Computed values

Within r2SCAN, an O atom (neighbours Zn at 2.00 Å (which has 4 O), Zn at 2.00 Å (4 O), In at 2.11 Å (4 O), In at 2.16 Å (5 O); 2.52 Å from the defect) at an O vacancy holding one H (charge +1; as H on metal; the missing O was bonded to 1 In, 1 Ga and 1 Zn; nearest metals Ga at 2.0 Å, In at 2.1 Å, Zn at 2.7 Å, In at 3.1 Å and Ga at 3.4 Å) in amorphous InGaZnO<sub>4</sub> quenched at 270 K/ps (remark: not checked against measurements; a learned potential made the glass; without the cell's charged background, about 0.2 eV higher per unit of positive charge; with the core hole its sign may differ) is found to have an initial-state O 1s core-level binding energy shift relative to the O average in the defect-free film of 0.62 eV and an initial-state ΔBE(O 1s) vs. the same atom without the defect of 0.44 eV.